Within ωB97M-V/SMD//B3LYP-D4, the silicon nitride wet-etch step in which aqueous H3O⁺ breaks the Si-N bond of the model cluster Si(NHSiH3)2F-NHSiH3 by acid hydrolysis (associative attack at 1 molar etchant, with 3 more water molecules included explicitly) (remark: this method missed its lab check; ωB97M-V's Si-N barriers are far below those from measured etch rates) is found to have a ΔG‡ at 25 °C (maximum rise in G from the reactants or any prior minimum) of 46.6 kJ mol⁻¹, a decadic logarithm of the Eyring–Polanyi rate per bond in s⁻¹ at 25 °C with etchant at 1 mol dm⁻³ of 4.6 and a per-bond log_10(k_TST/L mol⁻¹ s⁻¹) at 25 °C in the dilute limit of 4.6.
Si-Si bond oxidation by peracetic acid in water (Si cluster model Si(SiH3)3-SiH3) (oxidation by a one-step mechanism, 1 mol dm⁻³ etchant, 3 explicit water molecules added) was studied in PBE0-D3(BJ)/SMD//B3LYP-D4 (remark: this method missed its lab check), where its ΔG‡ at 25 °C (maximum rise in G from the reactants or any prior minimum) equals 96.6 kJ mol⁻¹ and its decadic logarithm of the Eyring–Polanyi rate per bond in s⁻¹ at 25 °C with etchant at 1 mol dm⁻³ equals -4.1.
Within DLPNO-CCSD(T)/CBS//B3LYP-D4 plus ωB97M-V/SMD solvation, the aqueous cleavage of the P-O bond of [PH(O)2-OCH2CH3]⁻ by acid hydrolysis with H3O⁺ (1 M etchant, +3 explicit H2O, direct reaction, no adduct formed) (remark: this method missed its lab check) is found to have a ΔG‡ at 25 °C (maximum rise in G from the reactants or any prior minimum) of 108.3 kJ mol⁻¹ and a decadic logarithm of the Eyring–Polanyi rate per bond in s⁻¹ at 25 °C with etchant at 1 mol dm⁻³ of -6.2.
the silicon nitride wet-etch step in which aqueous H3O⁺ breaks the Si-N bond of the model cluster Si(OH)3-NH2 by acid hydrolysis (1 further explicit water, etchant at 1 mol/L, associative path) was studied in ωB97M-V/SMD//B3LYP-D4 (remark: this method missed its lab check; with so few waters the separated reactants lie too high, so the etchant seems too reactive; ωB97M-V's Si-N barriers are far below those from measured etch rates), where its ΔG‡ at 25 °C (maximum rise in G from the reactants or any prior minimum) equals 36.1 kJ mol⁻¹ and its decadic logarithm of the Eyring–Polanyi rate per bond in s⁻¹ at 25 °C with etchant at 1 mol dm⁻³ equals 6.5.